Crystal & Symmetry & Case & Method & Remark & Result \\
\hline
monoclinic MnV4O10 & C2 & - & r2SCANh & - & total magnetic moment per atom 0.47 μ_B/atom \\
trigonal Na4Li2O & P-3m1 & - & r2SCAN meta-GGA & - & total magnetic moment per atom 0.00 μ_B/atom \\
monoclinic ordered LaHf0.5Ti0.5O2N & Pc & - & r2SCAN meta-GGA & - & total magnetic moment per atom 0.00 μ_B/atom \\
SrS2O6 & R-3m & (12-32) surface & r2SCAN meta-GGA & perhaps lowered by a distortion & surface energy γ 0.13 J/m² \\
rhombohedral Co2Be9B & R3m & - & r2SCAN meta-GGA & - & calculated density 3.81 g/cm3; formation energy with respect to competing phases -10 meV/atom; cohesive energy E_c 4.35 eV/atom; total DOS at the Fermi energy 0.19 per eV per atom \\
Lu3HfPt4Sn4 & I-42m & - & r2SCAN meta-GGA & - & volume 22.7 Å3/atom \\
trigonal YSiS & P31m & - & r2SCAN meta-GGA & - & incompressibility 78 GPa \\
(011)-oriented orthorhombic SOF2 surface & Pca21 & - & r2SCAN+rVV10 & may be polar & surface energy γ 0.24 J/m² \\
monoclinic Sc3TiN3 & Cm & - & DFT (PBEsol) & - & ΔE_f -1.79 eV/atom \\
monoclinic Be2Ge5N8 & P21/m & - & HSE06 hybrid DFT & - & calculated band gap 3.91 eV \\
trigonal KYMg4Se4S2 & P-3m1 & temperature: 300 & HSE06 hybrid DFT & - & HSE06 lattice thermal conductivity κ_lat in the c direction at 300 K from the phonon Boltzmann equation 2.14 W/m-K \\
orthorhombic HgSn6 & Cmcm & - & r2SCAN+rVV10 & with spin-orbit coupling & formation energy with respect to competing phases 62 meV/atom \\
Mg3VS4 & Pm-3m & - & r2SCAN meta-GGA & - & total magnetic moment per atom 0.00 μ_B/atom \\
Cr9C7N2 & P-6m2 & - & r2SCAN meta-GGA & - & lowest Drude plasma frequency in any crystal direction 3.19 eV; maximum plasma frequency over all directions 3.31 eV; plasma frequency for light polarized along a 3.31 eV; plasma energy along the b direction 3.31 eV; plasma frequency ω_p along c 3.19 eV; root mean square Fermi velocity 3.60 10⁵ m/s \\
tetragonal ordered K1.5Na1.5Bi & P-4m2 & - & Slack's formula on r2SCAN+rVV10's elastic constants & - & lattice thermal conductivity at 300 K from the Slack model 1.6 W/m-K \\
(001)-oriented monoclinic Cu2HgSiSe3S surface & Cm & - & r2SCAN meta-GGA & may be polar & surface energy γ 0.79 J/m² \\